Computed values

| formula | symmetry | case | method | remark | result |
|---|---|---|---|---|---|
| BaRh2SnAs | I4mm | substitutional Zn impurity at the As site, 1 in 5 | PBEsol | - | substitutional energy 1.27 eV |
| Nb4SnC2S | P-6m2 | (11-20) facet, 8.1 Å film | PBEsol | - | N(E) within ~0.2 eV of EF 0.686 states/eV per atom |
| Pb7S5Se2 | P-1 | (110) facet, 8.2 Å film | HSE06 | - | ionisation energy 5.08 eV |
| RhAuCu2 | P4/mmm | (110) facet, 7.8 Å film | PBEsol | - | N(E) within ~0.2 eV of EF 1.203 states/eV per atom |
| ZrNi5As | P4/mmm | - | PBEsol+DMFT | - | long-time d-shell moment in the paramagnet (maximum over sites) 0.051 μ_B; max. instantaneous d moment 1.022 μ_B |
| SrPdTe | P-6m2 | (11-20) facet, 6.9 Å film | r2SCAN+SOC | - | electron affinity χ 3.28 eV |
| potassium trivanadate | P21/m | substitutional Li impurity at the K site, 1 in 4 | HSE06 | - | substitutional energy 0.73 eV |
| LaBrI2 | P21/m | neutral interstitial Li atom, 32-atom cell | PBEsol | doubtful: the moment doesn't fit the electron count, so bands are partly filled on this k-mesh | net magnetic moment of the simulation cell (spin only) 0.554 μ_B; maximum site-projected spin moment 0.071 μ_B |